crystal & space group & system & theory & remark & result \\
\hline
LiBi$_{3}$ & No. 123 & - & r²SCAN+rVV10 & - & ρ$_{calc}$ 9.20 g/cc; energy relative to the most stable decomposition products 44 meV atom⁻¹; cohesive energy per atom 2.48 eV atom⁻¹; total density of states (TDOS) at E$_{F}$ 0.43 per eV per atom \\
Y4Sb3Te5 & P-4m2 & - & r²SCAN+rVV10 & - & ρ$_{calc}$ 6.68 g/cc; energy relative to the most stable decomposition products 31 meV atom⁻¹; cohesive energy per atom 4.52 eV atom⁻¹; total density of states (TDOS) at E$_{F}$ 0.15 per eV per atom \\
Pd12P2H5 & P4mm & - & DFT (r2SCAN) & - & ρ$_{calc}$ 10.02 g/cc; energy relative to the most stable decomposition products 26 meV atom⁻¹; cohesive energy per atom 3.81 eV atom⁻¹; total density of states (TDOS) at E$_{F}$ 0.29 per eV per atom \\
MgB$_{2}$C & No. 63 & - & DFT (r2SCAN) & - & ρ$_{calc}$ 2.54 g/cc; energy relative to the most stable decomposition products 129 meV atom⁻¹; cohesive energy per atom 5.51 eV atom⁻¹; total density of states (TDOS) at E$_{F}$ 0.05 per eV per atom \\
Er$_{2}$HfS$_{5}$ & No. 62 & - & r²SCAN+rVV10 & 4f moments left out & total magnetic moment per atom 0.00 μ_B/atom \\
CaAg$_{2}$Si$_{2}$ & No. 139 & spin-orbit: if heavy & phonons alone in r²SCAN, at 300 K & - & phonon-limited electrical resistivity at room temperature 9.00 μΩ cm; electron MFP at room temperature (r²SCAN, incl. SOC correction if any) 17.1 nm \\
Zn$_{2}$GeTe$_{4}$ & No. 82 & temperature: 600, bands: hse06, carriers: electrons, doping: 19 & AMSET without the carriers' screening of phonons (r²SCAN's bands fitted to HSE06's, with spin-orbit coupling) & - & AMSET-calculated electron mobility μ$_{e}$ at 600 K 84 cm2/V·s; μ$_{e}$ (AMSET, 600 K, second-best axis) 71 cm2/V·s; fraction of electron scattering due to polar phonons in the pure crystal at 600 K 96 %; intrinsic electron–polar-phonon scattering rate at 600 K 48.7 per ps; AMSET carrier mobility at an n-type doping level of 10¹⁹ cm⁻³ and T = 600 K 66 cm2/V·s; electrical conductivity σ calculated with AMSET for 10¹⁹ cm⁻³ electron doping at 600 K 105 S/cm \\
AsP & No. 36 & - & a fit to the RPA's screening (on r²SCAN's bands) & - & range-separation parameter μ 1.24 Å⁻¹ \\
Cd$_{3}$In & No. 166 & - & r²SCAN+rVV10 & - & average volume per atom 22.5 Å³/atom \\
Rb$_{7}$Pb$_{7}$O$_{9}$(BO$_{3}$) & No. 146 & - & DFT (r2SCAN) & - & bulk modulus B$_{0}$ 20 GPa \\
LiSbO$_{3}$ & No. 52 & - & DFT (r2SCAN) & - & bulk modulus B$_{0}$ 116 GPa \\
Mg$_{2}$ZnP$_{2}$ & No. 156 & - & DFT (r2SCAN) & - & ρ$_{calc}$ 3.21 g/cc; energy relative to the most stable decomposition products 14 meV atom⁻¹; cohesive energy per atom 2.98 eV atom⁻¹ \\